Within B3LYP, CuPN₂ (space group I-42d, no. 122) is found to have a theoretical widest gap near the Fermi level of 3.874 eV and a theoretical gap between filled and empty levels of 3.874 eV. Al substituting for Sn in NiAs-type SnCu (space group P63/mmc) (1 in 16) was studied in r²SCAN, where its substitution energy equals 0.0 eV. A neutral titanium-site vacancy (V_{Ti}) in Al₂Co₃Ti (space group Cmmm, no. 65) (36-atom host supercell, chemical potentials taken from the elemental phases) was studied in r²SCAN (remark: doubtful: it includes the strain energy of another functional's geometry), where its defect formation energy equals 3.9 eV. Within LAK, Mn4VFeGe2N2 (space group I422) (remark: doubtful: it includes the strain energy of another functional's geometry) is found to have an energy of mixing from Mn2FeGeN and Mn2VGeN in the I4/mcm structure of -197.7 meV/atom. A (11-20) thin film of AlCu₂Ca (thickness ≈ 10 Å, Si substituted for the outermost Al) was studied in HSE06, where its density of states within about 0.2 eV of the Fermi level equals 0.305 states/eV per atom. the Ir₂FeTi₃ (101) surface (space group P4/mmm, no. 123) (11.2 Å slab) was studied in r²SCAN, where its surface energy equals 2.7 J/m2. Within AM05, the GaBN₂ (11-20) surface (space group P3m1, no. 156) (7.2 Å slab) is found to have an electron affinity of 3.0 eV. Within LDA, hafnium on the magnesium site (Hf_{Mg}) in geikielite (magnesium metatitanate) (1/8 substitution) is found to have a net spin moment of the cell of 2 μB and a largest spin moment on one atom of 0.214 μB.